Calculated properties

Crystal	Symmetry	Method	Result
cubic Rh7Sc4Sb6	Im-3m	r2SCAN	per-atom electron population of the occupied Sc(3d) states 1.8; DOS-weighted average of E − EF over occupied Sc 3d states -2.70 eV; per-atom electron population of the occupied Rh(4d) states 8.5; DOS-weighted average of E − EF over occupied Rh 4d states -3.02 eV; per-atom electron population of the occupied Sb(5s) states 1.5; DOS-weighted average of E − EF over occupied Sb 5s states -10.71 eV
triclinic Mn3Pr2Sb4S12	P-1	r2SCAN	per-atom electron population of the occupied Pr(5d) states 1.8; per-atom electron population of the occupied Mn(3d) states 5.3; occupied Mn 3d band centre relative to the VBM -2.79 eV; per-atom electron population of the occupied Sb(5s) states 1.9; occupied Sb 5s band centre relative to the VBM -8.41 eV; per-atom electron population of the occupied Sb(5p) states 2.3
hexagonal Ga3Zn3Pd2Ir	P-62m	r2SCAN	per-atom electron population of the occupied Ga(4s) states 1.3; DOS-weighted average of E − EF over occupied Ga 4s states -6.91 eV; per-atom electron population of the occupied Ga(4p) states 2.5; DOS-weighted average of E − EF over occupied Ga 4p states -4.07 eV
tetragonal LaOCl	-	r2SCAN	per-atom electron population of the occupied La(5d) states 1.2; occupied La 5d band centre relative to the VBM -1.81 eV; per-atom electron population of the occupied La(4f) states 0.2; occupied La 4f band centre relative to the VBM -0.89 eV; per-atom electron population of the occupied O(2p) states 4.7; occupied O 2p band centre relative to the VBM -1.02 eV
cubic CuNiScY	F-43m	r2SCAN	per-atom electron population of the occupied Cu(3d) states 9.7; DOS-weighted average of E − EF over occupied Cu 3d states -3.35 eV
tetragonal GaCrV	I4mm	r2SCAN	per-atom electron population of the occupied Ga(4p) states 2.4; occupied Ga 4p band centre relative to the VBM -3.42 eV
tetragonal TaZr2ScO	P4/mmm	r2SCAN	per-atom electron population of the occupied Sc(3d) states 1.7; DOS-weighted average of E − EF over occupied Sc 3d states -1.95 eV; per-atom electron population of the occupied Zr(4d) states 3.0; DOS-weighted average of E − EF over occupied Zr 4d states -1.76 eV; per-atom electron population of the occupied Ta(5d) states 4.0; DOS-weighted average of E − EF over occupied Ta 5d states -1.25 eV
Ba3CaPt8	R3m	r2SCAN	per-atom electron population of the occupied Ba(5p) states 5.9; DOS-weighted average of E − EF over occupied Ba 5p states -13.50 eV; per-atom electron population of the occupied Pt(5d) states 9.2; DOS-weighted average of E − EF over occupied Pt 5d states -3.09 eV
monoclinic Nb3BaO7N	Cm	r2SCAN	per-atom electron population of the occupied N(2p) states 4.0; occupied N 2p band centre relative to the VBM -1.14 eV
tetragonal Au3Sc	I4/mmm	r2SCAN	per-atom electron population of the occupied Sc(3d) states 1.9; DOS-weighted average of E − EF over occupied Sc 3d states -2.87 eV; per-atom electron population of the occupied Au(5d) states 9.7; DOS-weighted average of E − EF over occupied Au 5d states -4.84 eV
ScPaCl6	C2/m	r²SCAN+rVV10	per-atom electron population of the occupied Sc(3d) states 1.5; occupied Sc 3d band centre relative to the VBM -4.29 eV; per-atom electron population of the occupied Pa(6d) states 1.5; occupied Pa 6d band centre relative to the VBM -5.92 eV; per-atom electron population of the occupied Pa(5f) states 2.0; occupied Pa 5f band centre relative to the VBM -1.59 eV
orthorhombic PdYGe3	Cmmm	r2SCAN	per-atom electron population of the occupied Y(4d) states 2.1; DOS-weighted average of E − EF over occupied Y 4d states -2.62 eV; per-atom electron population of the occupied Pd(4d) states 9.2; DOS-weighted average of E − EF over occupied Pd 4d states -4.41 eV; per-atom electron population of the occupied Ge(4s) states 1.4; DOS-weighted average of E − EF over occupied Ge 4s states -9.09 eV
monoclinic Sn2Cu2Sr	C2/m	r2SCAN	per-atom electron population of the occupied Cu(3d) states 9.8; DOS-weighted average of E − EF over occupied Cu 3d states -3.16 eV; per-atom electron population of the occupied Sn(5s) states 1.6; DOS-weighted average of E − EF over occupied Sn 5s states -7.27 eV; per-atom electron population of the occupied Sn(5p) states 3.3; DOS-weighted average of E − EF over occupied Sn 5p states -2.57 eV
orthorhombic Sn3Ca4Sr3N2	Cmmm	r2SCAN	per-atom electron population of the occupied Sn(5s) states 1.7; DOS-weighted average of E − EF over occupied Sn 5s states -7.10 eV; per-atom electron population of the occupied Sn(5p) states 3.8; DOS-weighted average of E − EF over occupied Sn 5p states -1.73 eV; per-atom electron population of the occupied N(2p) states 4.9; DOS-weighted average of E − EF over occupied N 2p states -2.02 eV
In2GaSn	P4/mmm	r2SCAN	per-atom electron population of the occupied In(5s) states 1.3; DOS-weighted average of E − EF over occupied In 5s states -4.67 eV; per-atom electron population of the occupied In(5p) states 1.7; DOS-weighted average of E − EF over occupied In 5p states -3.95 eV; per-atom electron population of the occupied Ga(4s) states 1.5; DOS-weighted average of E − EF over occupied Ga 4s states -5.00 eV
monoclinic TiCoLi4O6	C2	r²SCAN+U	per-atom electron population of the occupied Co(3d) states 6.9; occupied Co 3d band centre relative to the VBM -3.40 eV; per-atom electron population of the occupied Ti(3d) states 1.9; occupied Ti 3d band centre relative to the VBM -3.16 eV; per-atom electron population of the occupied O(2p) states 5.1; occupied O 2p band centre relative to the VBM -2.30 eV
tetragonal BaLi2SiSe4	I-42m	r²SCAN+rVV10	per-atom electron population of the occupied Ba(5p) states 6.0; occupied Ba 5p band centre relative to the VBM -12.29 eV; per-atom electron population of the occupied Si(3p) states 2.3; per-atom electron population of the occupied Se(4p) states 5.0; occupied Se 4p band centre relative to the VBM -1.92 eV
monoclinic Ba4SbI3	P2/c	r²SCAN+rVV10	per-atom electron population of the occupied Ba(5p) states 6.0; DOS-weighted average of E − EF over occupied Ba 5p states -15.03 eV; per-atom electron population of the occupied Sb(5s) states 1.8; DOS-weighted average of E − EF over occupied Sb 5s states -8.94 eV; per-atom electron population of the occupied Sb(5p) states 5.0; DOS-weighted average of E − EF over occupied Sb 5p states -2.16 eV
tetragonal Ir6NpU	P4/mmm	r2SCAN	per-atom electron population of the occupied Np(5f) states 3.9; DOS-weighted average of E − EF over occupied Np 5f states -1.11 eV; per-atom electron population of the occupied Ir(5d) states 7.7; DOS-weighted average of E − EF over occupied Ir 5d states -3.36 eV
orthorhombic Fe4Te3Se	Imm2	r²SCAN+rVV10	per-atom electron population of the occupied Se(4p) states 4.7; DOS-weighted average of E − EF over occupied Se 4p states -4.10 eV
tetragonal GaZn4Cu4	I4/mmm	r2SCAN	per-atom electron population of the occupied Cu(3d) states 9.8; DOS-weighted average of E − EF over occupied Cu 3d states -3.41 eV; per-atom electron population of the occupied Zn(3d) states 10; DOS-weighted average of E − EF over occupied Zn 3d states -8.02 eV; per-atom electron population of the occupied Ga(4s) states 1.5; DOS-weighted average of E − EF over occupied Ga 4s states -7.17 eV
tetragonal Cu2LaSb2O4Se2	I4/mmm	r²SCAN+rVV10	per-atom electron population of the occupied La(5d) states 1.1; DOS-weighted average of E − EF over occupied La 5d states -4.88 eV; per-atom electron population of the occupied La(4f) states 0.2; DOS-weighted average of E − EF over occupied La 4f states -3.59 eV; per-atom electron population of the occupied Cu(3d) states 9.7; DOS-weighted average of E − EF over occupied Cu 3d states -2.46 eV
orthorhombic AlFe2YC	Cmcm	r2SCAN	per-atom electron population of the occupied Y(4d) states 2.1; per-atom electron population of the occupied Fe(3d) states 6.8; DOS-weighted average of E − EF over occupied Fe 3d states -2.38 eV; per-atom electron population of the occupied Al(3p) states 2.4; DOS-weighted average of E − EF over occupied Al 3p states -2.67 eV; per-atom electron population of the occupied C(2p) states 3.3
monoclinic C8H16BrCoN4O5	P21/m	r²SCAN+rVV10	per-atom electron population of the occupied N(2p) states 3.1; occupied N 2p band centre relative to the VBM -6.30 eV; per-atom electron population of the occupied H(1s) states 0.6; occupied H 1s band centre relative to the VBM -5.96 eV; per-atom electron population of the occupied Co(3d) states 7.4; occupied Co 3d band centre relative to the VBM -2.03 eV